Simulation summary

α-cristobalite SiO2(101) at a hydroxyl coverage of 4.9 nm⁻² (one OH per silanol Si), reaction Ge-O-H* + LaCp3 → Ge-O-La(C5H5)2* + CpH (next cycle's ligand exchange; following O-H* + GeCl4 → O-GeCl3* + HCl and then O-GeCl3* + H2O → O-GeCl2(OH)* + HCl and then O-GeCl2(OH)* + H2O → O-GeCl(OH)2* + HCl and then O-GeCl(OH)2* + H2O → O-Ge(OH)3* + HCl; the grafted Ge is bonded to one O of the surface), 1.63 nm² cell by r2SCAN+rVV10 → change in zero-point energy from the adsorbed initial state to the transition state -0.15 eV, zero-point energy of the transition state relative to that of the isolated reactants -0.14 eV, zero-point vibrational energy (ZPVE) correction to the adsorption energy prior to reaction 0.01 eV, ZPE(separated products) − ZPE(separated reactants) -0.03 eV
clean TiN(100), Si atom (in I3Si; bonded to 3 I, and to Ti of the surface) of reacted SiI4 (split into I3Si (on Ti) and I (on Ti)), coverage 0.86 per nm² by r2SCAN+rVV10 (remark: other products may be lower) → shortest Si–I bond 2.48 Å, largest bond length d(Si–I) 2.60 Å, bond length between adsorbate Si and surface Ti 2.62 Å, height h above the top non-H atom of the adsorbate-free slab 2.5 Å
aqueous-phase [Pd(NO3)2(H2O)2], square planar, singlet, ligand bound by 2 O; ligand, in any protonation state: nitrate by ωB97M-V/SMD//B3LYP-D4 with no outer waters → HOMO energy level (E_HOMO) -10.578 eV, energy of the lowest unoccupied molecular orbital (which may be diffuse) -0.913 eV, implicit solvation energy -74.8 kJ/mol, molecular electric dipole moment 0.05 D
V-for-Mo substitution in amorphous MoN, mean over sites by RPBE on r2SCAN geometries (remark: not checked against measurements; a learned potential made the glass; sites were chosen for an easy hop of the host's atom) → migration barrier into a neighboring Mo vacancy 1.02 eV
rutile GeO2 (space group P42/mnm), C on O's site, charge -1, 1 unpaired electron, no free-carrier scattering, 1e20 defects/cm³, averaged over directions by HSE06 (partly with r2SCAN force constants) + T-matrix and Boltzmann transport (remark: the same calculation in r2SCAN missed its lab check on dopants that give free carriers; the defect's scattering is probably a little low; leaves out scattering by the defect's spin or reorientation) → phononic thermal conductivity k_ph at 200 K 81.6 W/mK, phononic thermal conductivity k_ph at 400 K 34.1 W/mK, phononic thermal conductivity k_ph at 600 K 21.8 W/mK
bare β-Si3N4(0001), I atom (in H2ISi; bonded to Si, and to Si of the surface) of reacted SiH2I2 (split into H2ISi (on N and Si) and I (on Si)), coverage 0.67 per nm² by r2SCAN ΔSCF on r2SCAN+rVV10 geometries (remark: its lab check passed, but had no case like this; the surface is metastable, as it has a lower form; other products may be lower) → I 3d5/2 core ionization energy (relative to the vacuum level of the surface with no adsorbate, calibrated using one experimental peak) 626.57 eV
Si-rich a-SiN:H with 13 at.% H (Si52N56H16 model), reaction Si-Si + HCl → Si-Cl + H-Si of one molecule with one Si-Si bond, at one 2.28 Å bond picked as typical, with the attacked Si bonded to 2 N and 2 Si, and the leaving Si to 2 N and 2 Si at angles of 86°, 102° and 119° to the bond, with the molecule beside it, before it reacts by r2SCAN+rVV10 (remark: the glass is a bond-switching model) → Bader charge on the attacked Si atom 1.50 e, Bader charge on the leaving Si atom 1.47 e, q_Bader(Cl of the molecule) -0.41 e, Bader charge on the transferred H atom 0.34 e
α-Al2O3, Ga dopant on an Al site complexed with a Hf dopant on an Al site, in its lowest form at each charge by hybrid DFT (HSE06) (remark: not checked against measurements) → (+1/-1) charge transition level above the VBM at -1.5% hydrostatic volume change 6.322 eV, (+1/-1) charge transition level above the VBM at +1.5% hydrostatic volume change 6.115 eV, thermodynamic transition level ε(+1/-1) relative to the valence band maximum under -2% biaxial strain in the (001) plane 6.414 eV, thermodynamic transition level ε(+1/-1) relative to the valence band maximum under +2% biaxial strain in the (001) plane 5.794 eV, (+1/-1) charge transition level above the VBM at -1% strain under uniaxial stress along [100] 6.252 eV, (+1/-1) charge transition level above the VBM at +1% strain under uniaxial stress along [100] 6.143 eV
rutile SnO2, S dopant on an O site, net spin 0 μB at charge +2 and 1 μB at charge +1, in a metastable form at charge +2 by DFT (r2SCAN) (remark: one charge is never the lowest (negative U); one vibration describes it poorly; the carrier changes its orbital on the way; from an extrapolated curve; such barriers missed their lab check, and real ones can be far lower) → electron capture barrier E_b (classical, CCD, initial charge state q = +2) 0.20 eV, Marcus activation energy for electron capture by the defect in charge state +2 0.15 eV, classical hole trapping barrier from configuration-coordinate potential energy curves, defect charge +1 before capture 0.94 eV, hole capture barrier from Marcus theory (initial charge state +1) 0.76 eV
AlN(0001), with NH2 on three in four of the top Al atoms and NH3 on the rest, recoil ejection of H from the surface, kick along the outward normal to the H atom, which has 1 H-N bond to the surface and is outermost, 1.00 nm² cell at 0 K, one trajectory after a recoil of 5.737 eV by r2SCAN molecular dynamics → maximum attractive force on the departing H atom 4.94 eV/Å, upward displacement of the H atom at maximum force 0.62 Å, off-normal flight angle at the point of H escape 49 °, E_∥ of H as it clears the surface 0.30 eV, E_kin of the slab at the instant the ejected H clears the surface 0.15 eV, maximum substrate atom displacement at the moment of H escape 0.51 Å
initially clean Al(110) with 6.7 F atoms added per nm², recoil ejection of AlF from the surface, kick along the outward normal to the group AlF as a whole, which has 4 Al-F bonds to the surface and whose Al lies 1.64 Å below the highest atom, 0.90 nm² cell at 0 K, one trajectory after a recoil of 8.25 eV by r2SCAN molecular dynamics → net spin moment inside the atomic spheres of the AlF at 9.04 fs 0.00 Bohr magnetons, net spin moment inside the atomic spheres of the AlF at 21.25 fs 0.00 Bohr magnetons, net spin moment inside the atomic spheres of the AlF at 37.35 fs 0.37 Bohr magnetons, net spin moment inside the atomic spheres of the AlF at 63.5 fs 0.11 Bohr magnetons, net spin moment inside the atomic spheres of the AlF at 92.76 fs 0.00 Bohr magnetons
hydroxylated monoclinic HfO2(-111), with 2.3 terminal OH and 2.3 bridging OH per nm², band of the bend of OH bonded to Hf (one mode per cell) at the reacting site before the step O-H* + ZrCl4 → O-ZrCl3* + HCl, 1.3 nm² cell by DFT-PBEsol (remark: such values missed their lab check in r2SCAN+rVV10) → harmonic wavenumber 686 1/cm
amorphous SiO2 (OH/Si = 1/6, modeled as Si36O75H6), reaction Si-OH + H2S → Si-SH + H2O of one molecule with one Si-OH bond, at one 1.61 Å bond picked as typical, with the attacked Si bonded to 4 O, and the leaving O to 1 H and 1 Si at an angle of 120° to the bond, before the molecule comes by r2SCAN+rVV10 (remark: the glass is a bond-switching model) → Bader charge on the attacked Si atom 3.26 e, Bader charge on the leaving O atom -1.46 e
C1 Nb1 (space group Fm-3m), Zn diffusion by exchange with a vacancy, on Nb's site, paired with a vacancy of Nb by RPBE on r2SCAN geometries (remark: not checked against measurements; the ideal crystal is unstable in this method; activation energies built on it missed their lab check) → migration barrier in all three dimensions 4.01 eV, highest transition-state energy among the impurity hops, referenced to the ground-state impurity–vacancy complex 0.63 eV
amorphous Hf2Si2O5N2, reaction Si-N + HCl → Si-Cl + H-N of one molecule with one Si-N bond, at one 1.7 Å bond picked for a low transition state, with the attacked Si bonded to 3 O and 1 N, and the leaving N to 2 Si and 2 Hf at angles of 88°, 121° and 142° to the bond by r2SCAN+rVV10 (remark: a learned potential made the glass; the attacked bond doesn't fully break) → zero-point contribution to the energy of reaction (referenced to the isolated molecule and pristine glass) 0.13 eV
Co on 1L 1T-PtS2 (one adsorbed atom) by rev-vdW-DF2 (remark: the same calculation in r2SCAN+rVV10 missed its lab check on metal adatoms) → energy of adsorption from the free atom (negative for stable adsorption) -2.764 eV
reaction Ir(C2H4)2(Cp)* → Ir(cyclo[CCHCHCHCH])(C2H4)2* + H* on Ir(111) precovered with 5.6 NH per nm², 1.61 nm² cell by harmonic transition-state theory on RPBE//rev-vdW-DF2 (remark: the layer rearranges into a lower form than its reference; counts from the reactant's rearranged layer; the search may have missed a lower arrangement of the layer; may be too fast, as any rise to the separated fragments isn't counted; the reactant is unbound in this method, so this means little) → log10 of the forward rate constant in s⁻¹ at 200 °C 0.1, log10 of the forward rate constant in s⁻¹ at 300 °C 2.2, log10 of the forward rate constant in s⁻¹ at 400 °C 3.7
amorphous In-Ga-Zn oxide (In:Ga:Zn = 3:1:1), O atom (bonded to 3 In and 1 Ga; 3.55 Å from the defect) at interstitial H (charge +1; as a hydroxyl; nearest metals Zn at 2.3 Å, In at 2.6 Å, In at 2.6 Å, In at 2.6 Å and In at 3.0 Å) by DFT (r2SCAN) (remark: such values missed their lab check; a learned potential made the glass; the structure isn't a minimum in HSE06; includes a lasting rearrangement of the glass; the sign means little, as η is near 1) → ¹⁷O quadrupole coupling C_Q (eQV_zz/h) 1.90 MHz, asymmetry η_Q of the quadrupole coupling tensor 0.94
Al2 Pt1 (space group Fm-3m), N interstitial defect, most stable site, N next to 4 Al, host Pt displaced off the lattice sites by DFT (r2SCAN) → energy quantum of the softest of the three localised nitrogen vibrations with the host held fixed 42 meV, second-lowest of the three local vibrational mode energies of N (host atoms fixed) 61 meV, vibrational quantum hν of N in a rigid host (stiffest of three modes) 61 meV
Si(100)-(2×1) surface with all dimers doubly occupied by H (one per dimer atom), one impact of a neutral 50 eV Ar atom, incident along the normal, on a line that passes 0.35 Å from H 1.4 Å above the top and 0.28 Å from Si at the top, slab at 0 K by r2SCAN molecular dynamics (remark: one trajectory, not a mean) → final KE of the retained atoms (t = 443 fs) 6.09 eV, potential energy change at the end of the simulation (443 fs) 19.16 eV, E_diss (damping into the surrounding solid, end of the 443 fs run) 19.65 eV
a-In–Ga–Zn–O with cation ratio In:Ga:Zn = 10:1:1, O atom (neighbours In at 2.13 Å (which has 5 O), In at 2.20 Å (4 O), In at 2.23 Å (6 O), In at 2.36 Å (6 O); 3.44 Å from the defect) at an O vacancy holding one H (charge 0; as H on metal; the missing O was bonded to 4 In; nearest metals In at 1.9 Å, In at 2.0 Å, In at 2.5 Å, In at 2.9 Å and In at 4.1 Å) by LAK on r2SCAN geometries (remark: a learned potential made the glass; it may ionize in a larger cell; this form is never the stable one in HSE06) → local s spin magnetization inside the PAW sphere 0.006 electrons, p-orbital spin population in the atom's PAW sphere 0.046 electrons
Rh(111) surface, no adsorbates or surface termination groups, reaction WCl4* → WCl3* + Cl* (further dissociation; following WCl5 → WCl4* + Cl*; the grafted W is bonded to four Rh of the surface), 0.99 nm² cell by r2SCAN+rVV10 (remark: not checked against measurements; r2SCAN+rVV10's magnetism here may be an artefact) → reaction energy to the product, at the best site found -0.26 eV
extra carbon atom in an interstitial position near the (001) Si/SiO2 boundary (atomistic model 2), 1.3 Å into the Si from interface 1, bonded to 3 Si at charge +1, bonded to 3 Si at charge -2 by DFT (r2SCAN) (remark: one site in one model; one charge is only metastable; its rebonding leaves an atom further out short of a bond; the same calculation in HSE06 missed its lab check) → (-1/-2) charge transition level above the Si VBM 1.15 eV
Ge(100)-(2×1), with one SH and one H on each dimer, and every SH on the same side of the row, reaction S-H* + InMe3 → S-InMe2* + CH4 (first ligand exchange), 1.28 nm² cell by transition-state theory on HSE06-D3(BJ)//r2SCAN+rVV10 (remark: r2SCAN+rVV10 missed its lab check on barriers) → base-10 logarithm of the rate constant (s⁻¹) at 300 °C, with the adsorbed state as the initial state 7.2, base-10 logarithm of the rate constant (s⁻¹) at 400 °C, with the adsorbed state as the initial state 8.0
Co (space group Fm-3m), pair of substitutional titanium (replacing cobalt) and interstitial nitrogen atoms, 108-site supercell by DFT (r2SCAN) (remark: not checked against measurements; r2SCAN overstates cobalt's moment; only an order of magnitude, with no vibrational entropy) → base-10 logarithm of the mass-action constant for pair formation at 100 °C (dilute solution, concentrations per host atom) 11.9, base-10 logarithm of the mass-action constant for pair formation at 400 °C (dilute solution, concentrations per host atom) 6.9
4H-SiC (space group P63mc), B dopant on a Si site complexed with a Mg dopant on a Si site, 4H polytype, charge -2, spin 1/2, on the quasi-cubic site of Si and the quasi-cubic site of Si, about C1 symmetry, nucleus: Si with 4 C at 1.87 to 1.90 Å, 4.36 Å from the atom with the most spin by hybrid DFT (HSE06) (remark: the isotropic part lacks core polarization) → ²⁹Si isotropic hf coupling (A_xx + A_yy + A_zz)/3 -12.0 MHz, anisotropic ²⁹Si hyperfine constant b (A∥ = a + 2b) -2.56 MHz
aqueous HF cleavage of the Si-O bond of Si(OH)2-O in a Si(OH)2O(SiH2O)3 ring cluster for SiO2, 3 further explicit waters, etchant at 1 mol/L, associative path by r2SCAN-D4/SMD//B3LYP-D4 (remark: this method missed its lab check) → ΔG(isolated reactants → Si–O cleavage TS4) at 25 °C 44.1 kJ/mol
bare Cu2O(111), reaction InMe3 → InMe2* + Me* (dissociative adsorption), 1.24 nm² cell by r2SCAN+rVV10 (remark: the reference surface relaxed to a lower form; the surface rearranged as it relaxed; charges from the smooth valence density) → QTAIM charge on the reacting Cu atom at the transition state 0.47 e, QTAIM charge on the reacting O atom at the transition state -1.14 e, QTAIM charge on the reacting In atom at the transition state 1.29 e, QTAIM charge on the reacting C atom at the transition state -0.49 e
the reaction SiH3N(CH3)2* → SiH2N(CH3)2* + H* on Ni-terminated δ-Ni2Si(100) (axes b < a < c) precovered with 2.9 PF3 per nm², 1.05 nm² cell by harmonic transition-state theory on r2SCAN+rVV10//rev-vdW-DF2 (remark: the same calculation in rev-vdW-DF2 missed its lab check on clean surfaces' barriers; the layer rearranges into a higher form than its reference, and a lower one may exist; may be too fast, as any rise to the separated fragments isn't counted) → log10(reaction probability per collision from the gas) at 300 °C, site blocking by the layer ignored 0.0
amorphous In-Ga mixed oxide with a molar In-to-Ga ratio of 1:2, O atom (neighbours Ga at 1.86 Å (which has 4 O), Ga at 1.87 Å (5 O), Ga at 1.91 Å (4 O); 3.06 Å from the defect) at an O vacancy (charge +2; the missing O was bonded to 2 Ga; nearest metals Ga at 1.9 Å, Ga at 2.7 Å, Ga at 2.8 Å, In at 2.8 Å and Ga at 3.1 Å) by LAK ΔSCF on r2SCAN geometries (remark: not checked against measurements; a learned potential made the glass; without the cell's charged background, about 0.2 eV higher per unit of positive charge) → E_B(O 1s) − ⟨E_B(O 1s, defect-free film)⟩ 0.55 eV
YAG (Y3Al5O12) (space group Ia-3d), Ni interstitial defect, in the growth that favours it most, with chemical potentials relative to the elements of 0 eV for Ni by r2SCAN with HSE06 band edges (remark: a lower state may be missing; not checked against measurements) → formation energy in the +2 charge state with the Fermi level at the valence band maximum -2.17 eV, formation energy in the +1 charge state with the Fermi level at the valence band maximum 0.94 eV, formation energy in the 0 charge state with the Fermi level at the valence band maximum 5.08 eV, defect formation energy with E_F halfway between the VBM and CBM 4.06 eV
amorphous InGaZnO4 (cooled at 3 K/ps), O atom (bonded to 1 In, 1 Ga and 1 Zn; 3.51 Å from the defect) at an O vacancy (charge 0; the missing O was bonded to 1 In, 1 Ga and 1 Zn; nearest metals Zn at 1.5 Å, In at 1.6 Å, Ga at 2.6 Å, Ga at 3.3 Å and In at 3.7 Å) by HSE06 on r2SCAN geometries (remark: such values missed their lab check; a learned potential made the glass; the sign means little, as η is near 1) → ¹⁷O quadrupole coupling C_Q (eQV_zz/h) 3.72 MHz